formula & space group & system & theory & result \\
\hline
Tl$_2$ICl & I$\bar{4}$m2 & carriers: electrons & HSE06 & smallest HSE06 direct gap between the first and second conduction bands near the band edge (up to 5 eV) 0.48 eV \\
ScAl$_5$C$_4$O & R3m & - & HSE06 & smallest HSE06 direct gap between the first and second conduction bands near the band edge (up to 5 eV) 0.59 eV; limited electron m*$_{DOS}$ (HSE06) 1.04 m_e \\
HfSn$_2$S$_4$ & Pbam & carriers: electrons & HSE06 & smallest HSE06 direct gap between the first and second conduction bands near the band edge (up to 5 eV) 0.00 eV; limited electron m*$_{DOS}$ (HSE06) 1.21 m_e \\
InSiPS & P6$_3$mc & - & HSE06 & smallest HSE06 direct gap between the first and second conduction bands near the band edge (up to 5 eV) 0.00 eV; limited electron m*$_{DOS}$ (HSE06) 2.31 m_e \\
HgS & Pnma & - & HSE06 & smallest HSE06 direct gap between the first and second conduction bands near the band edge (up to 5 eV) 0.00 eV \\
Be$_3$SiAs$_2$Se$_2$ & P$\bar{4}$m2 & - & HSE06 & smallest HSE06 direct gap between the first and second conduction bands near the band edge (up to 5 eV) 0.11 eV \\
MgCdZn$_2$Te$_4$ & I$\bar{4}$2m & carriers: both & HSE06 & smallest HSE06 direct gap between the first and second conduction bands near the band edge (up to 5 eV) 0.96 eV; smallest eigenvalue of the HSE06 hole effective mass tensor 0.58 m_e; largest principal hole effective mass (HSE06) 0.60 m_e; assured hole density-of-states effective mass (HSE06) 0.60 m_e; hole Fermi surface complexity factor (HSE06) 1.0; assured hole complexity factor calculated with the HSE06 hybrid functional 1.0 \\
TiNiSi & F-43m & - & HSE06 & smallest HSE06 direct gap between the first and second conduction bands near the band edge (up to 5 eV) 0.93 eV \\
ZrSeS$_2$ & P2$_1$/m & carriers: electrons & HSE06 & smallest HSE06 direct gap between the first and second conduction bands near the band edge (up to 5 eV) 0.26 eV; limited electron m*$_{DOS}$ (HSE06) 0.56 m_e \\
InGaS$_2$ & P6$_3$mc & - & HSE06 & smallest HSE06 direct gap between the first and second conduction bands near the band edge (up to 5 eV) 0.51 eV; limited electron m*$_{DOS}$ (HSE06) 0.20 m_e \\
Ag$_2$MgTe$_2$ & P4$_2$/nmc & - & HSE06 & smallest HSE06 direct gap between the first and second conduction bands near the band edge (up to 5 eV) 1.52 eV; heavier of the HSE06 electron and hole DOS masses 0.35 m_e \\
ZnGeN$_2$ & Pmc2$_1$ & - & HSE06 & smallest HSE06 direct gap between the first and second conduction bands near the band edge (up to 5 eV) 2.04 eV \\
NbRhGe & F$\bar{4}$3m & - & HSE06 & smallest HSE06 direct gap between the first and second conduction bands near the band edge (up to 5 eV) 0.51 eV \\